{"formula": "orthorhombic ScAlN2(100) [wurtzite (11-20)]/trigonal SrMg2Sb2(10-11) interface", "xc": "r²SCAN+rVV10", "work of separation (WoS) [J m-2]": 1.03, "shortest nearest-neighbour distance across the interface [Å]": 2.06, "interface dipole Δ [eV]": -0.72}
{"formula": "cubic BaZrO3(100)/orthorhombic MoO3(100) interface", "xc": "r²SCAN+rVV10", "work of separation (WoS) [J m-2]": 0.47, "shortest nearest-neighbour distance across the interface [Å]": 2.44, "interface dipole Δ [eV]": -1.05}